{"compound": "fluorine-passivated Si(100)-2×1 surface with a single F on every dimer atom", "system": "C atom (in CF2; bonded to 2 F, and to 2 Si of the surface) of reacted CF2 (inserted into a surface Si-Si bond), coverage 0.85 per nm²", "method": "r2SCAN+rVV10", "remark": "other products may be lower", "bond length C-F [Å]": 1.39, "bond length C-Si (to the surface) [Å]": 1.94, "height above the adsorbate-free surface's top heavy atom [Å]": -0.5}
{"compound": "pristine GaN (10-10) facet", "system": "C atom (bonded to F and 2 C, and to Ga of the surface; one of 2 alike) of intact adsorbed hexafluorobutadiene, coverage 1.01 per nm²", "method": "r2SCAN+rVV10", "bond length C-F [Å]": 1.36, "shortest bond length C-C [Å]": 1.55, "longest bond length C-C [Å]": 1.58, "bond length C-Ga (to the surface) [Å]": 2.07, "height above the adsorbate-free surface's top heavy atom [Å]": 1.8}